First-principles data

| crystal | space group | system | functional | remark | γ_surf [J m⁻²] | expt. |
|---|---|---|---|---|---|---|
| Ru2Rh | C2/m | (001) face, 12.3-Å-thick slab | SevenNet-0 (machine-learned potential) | - | 2.28 | - |
| PdAg2 | C2/m | (100) face, 8.5-Å-thick slab | MACE-MPA-0 (machine-learned potential) | - | 1.15 | - |
| elpasolite dipotassium sodium hexafluoroaluminate | - | (110) face, 5.7-Å-thick slab | r2SCAN+D3(BJ)-ATM | - | 0.67 | - |
| rock-salt magnesium sulfide | Fm-3m | (110) face, 20.1-Å-thick slab | DFT (PBEsol) | - | 1.03 | - |
| Pd2GeSi | Pmn21 | (100) face, 5.2-Å-thick slab | PET-OMAD-S (machine-learned potential) | - | 1.36 | - |
| TiCoNi2Si2 | Pmc21 | (010) face, 13.7-Å-thick slab | PET-OMat-S (machine-learned potential) | - | 2.08 | - |
| ferrite (iron) | - | (001) face, 8.5-Å-thick slab | PET-OMat-S (machine-learned potential) | - | 2.67 | Fe (bcc, Im-3m): mean surface energy = 2.1 J/m² |
| NaPb | P4/mmm | (110) face, 4.8-Å-thick slab | DFT (PBE) | doubtful: it includes the strain energy of another functional's geometry | 0.26 | - |
| Rh2CoNi2Al5 | C2/m | (100) face, 5.9-Å-thick slab | PET-OMat-S (machine-learned potential) | - | 1.80 | - |
| Co2GeSi | P21 | (001) face, 13.7-Å-thick slab | TPSS | doubtful: it includes the strain energy of another functional's geometry | 2.17 | - |
| YMnSi | P4/nmm | (100) surface, 7.8 Å film | SevenNet-l3i5 (machine-learned potential) | - | 1.58 | - |
| rock-salt calcium telluride | - | (110) face, 4.5-Å-thick slab | LAK | doubtful: it includes the strain energy of another functional's geometry | 0.54 | - |
| LuGa3 | Pm-3m | (111) face, 9.6-Å-thick slab | WC | doubtful: it includes the strain energy of another functional's geometry | 1.11 | - |
| Al2PAs | P-4m2 | (100) face, 17.9-Å-thick slab | PBE+D3 | doubtful: it includes the strain energy of another functional's geometry | 0.98 | - |
| GeSi2C2Sn | P3m1 | (11-20) surface, 7.1 Å film | PET-OMat-S (machine-learned potential) | - | 0.85 | - |
| GaAlN2 | P3m1 | (11-20) face, 7.9-Å-thick slab | DFT (PBEsol) | - | 2.13 | - |
| CrSi2-type tantalum digermanide | - | (0001) face, 9.0-Å-thick slab | PET-MAD-S 1.6 (machine-learned potential) | - | 1.68 | - |
| cesium triiodide | Pnma | (001) face, 15.7-Å-thick slab | DFT (PBE) | - | 0.05 | - |
| titanium orthosilicate | Cmmm | (100) face, 12.6-Å-thick slab | PBEsol+U | doubtful: it includes the strain energy of another functional's geometry | 0.96 | - |
| HfZr2CN2 | P-3m1 | (10-10) face, 11.2-Å-thick slab | DFT (r2SCAN) | doubtful: it includes the strain energy of another functional's geometry | 2.80 | - |
| Ga3P2As | Imm2 | (010) face, 5.8-Å-thick slab | PET-MAD-S 1.6+D3(BJ) (machine-learned potential) | - | 1.06 | - |
| Ga3AsSb2 | Imm2 | (010) surface, 12.7 Å film | DFT (r2SCAN) | - | 0.56 | - |
| Cd3ZnSe4 | Cm | (010) face, 6.3-Å-thick slab | rSCAN | doubtful: it includes the strain energy of another functional's geometry | 0.34 | - |
| SrZn2Sb2 | P-3m1 | (11-20) face, 6.7-Å-thick slab | AM05 | doubtful: it includes the strain energy of another functional's geometry | 0.52 | - |
| α-chromium | - | (001) face, 7.0-Å-thick slab | DFT (PBEsol) | doubtful | 3.71 | Cr (Im-3m): mean surface energy = 2.3 J/m² (at the melting point) |
| CrB-type YGe | Cmcm | (010) surface, 21.5 Å film | DFT (PBE) | - | 0.95 | - |
| TiNiAl2 | I4/mmm | (100) face, 4.3-Å-thick slab | MEAM (force field) | - | 0.99 | - |
| alpha-quartz GeO2 | P3221 | (0001) surface, 9.6 Å film | DFT (r2SCAN) | doubtful: it includes the strain energy of another functional's geometry | 0.62 | - |
| MgSnO2 | P21/m | (010) face, 7.0-Å-thick slab | DFT (PBE) | doubtful: it includes the strain energy of another functional's geometry | 0.74 | - |
| BaAg2SnSe4 | I222 | (010) face, 11.1-Å-thick slab | DFT (PBEsol) | - | 0.24 | - |
| ScCu2N2Cl | P-6m2 | (11-20) face, 6.3-Å-thick slab | AM05 | doubtful: it includes the strain energy of another functional's geometry | 0.66 | - |
| NbW | Cmmm | (010) surface, 15.9 Å film | SevenNet-0 (machine-learned potential) | - | 2.65 | - |